First-principles data

gaseous CoCl2(NMe3), name: dichloro(trimethylamine)cobalt by r2SCAN-D4//ωB97X-D3(BJ) (remark: not checked against measurements; a ground state's spin is unsure) => IE_ad (cation made up of loosely associated fragments) 8.61 eV
gas-phase DEA reaction TeCl₂ + e⁻ → TeCl + Cl⁻ by CCSD(T)//ωB97X-D3(BJ) (remark: not checked against measurements) => thermochemical threshold E_th(0 K) -1.02 eV
reactant complex (RC) for the ligand-exchange reaction Rh(CH₂CHCH₂)(CO)₂ + AlH₃ → RhH(CO)₂ + AlH₂(CH₂CHCH₂) in the gas phase, singlet by r2SCAN-D4//ωB97X-D3(BJ) (remark: not checked against measurements) => relative enthalpy ΔH at 298 K (isolated reactants taken as zero) -70.0 kJ/mol
SrTiO₃ (perovskite, 4 f.u. cell, 1 La in place of Sr, 1 Al in place of Ti), lowest arrangement found, (001) film at 0% biaxial strain, space group P1, pseudocubic axes a ≤ b, single domain at 0 K and fixed strain by r2SCAN+rVV10 with PBEsol's Born charges and ε∞ (remark: this method missed its lab check; for one orientation of the dopants; the cell is polar, so this may be a frozen ferroelectric's response; omits the quantum motion that keeps real SrTiO3 non-polar) => secant permittivity along the film normal between ±1 MV/cm 60.0, induced polarization along the film normal at E = 1 MV/cm (stiffer bias polarity) 5.18 μC cm⁻², energy-storage density W at 1 MV/cm normal to the film in the stiffer sense 2.57 J/cm³
reaction SiBr* → Br* + Si* on Si-terminated NbSi₂(101̄2) by harmonic transition-state theory on r2SCAN+rVV10//rev-vdW-DF2 (remark: the same calculation in rev-vdW-DF2 missed its lab check on barriers; no saddle, as the path falls straight to the products) => log10 of the forward rate coefficient in s⁻¹ at 200 °C 4.9, log10 of the forward rate coefficient in s⁻¹ at 300 °C 6.3, log10 of the forward rate coefficient in s⁻¹ at 400 °C 7.2, log10 of the reverse reaction rate per site in s⁻¹ at unit coverages and 300 °C 5.0
O on Cl's site in free-standing monolayer ZrNCl (β) by r2SCAN+rVV10+SOC (remark: a carrier spreads over the cell; one charge is never the lowest in HSE06 (negative U); such values missed their lab check) => trap level E_t − E_v (+1/0) 0.32 eV, trap depth E_c − E_t (+1/0) 1.88 eV, position of the +1/0 defect transition level relative to E_vac -6.63 eV, trap level E_t − E_v (0/−1) 0.30 eV, trap depth E_c − E_t (0/−1) 1.89 eV, position of the 0/-1 defect transition level relative to E_vac -6.64 eV
reaction Ru(Me-amd)2(CO)2* + O* → Ru(Me-amd)(CO)2* + CH3NC(CH3)(O)NCH3* on Ru(10-15), Me-amd: N,N'-dimethylacetamidinate by RPBE//rev-vdW-DF2 (remark: a much lower path may exist; only an estimate, as no saddle converged; further bonds break past the saddle) => E_TS − E_IS, with the reactants adsorbed separately as the initial state 2.64 eV
scandium-doped wurtzite GaN (33.3% of cation sites), (0001) film at +2% biaxial strain, one quasi-random Ga32Sc16N48 cell, lowest unconstrained path found for polarization reversal in 48 formula units by HSE06 on r2SCAN+rVV10 geometries (remark: not checked against measurements) => polarization switching barrier 72.5 meV per formula unit